Computed values

| Compound | Symmetry | System | Method | DOS within ~0.4 eV of E_F [states/eV per atom] |
|---|---|---|---|---|
| orthorhombic Ni5Ta | Cmmm, #65 | titanium substitutional on tantalum, 1 out of 6 | DFT-HSE06 | 0.481 |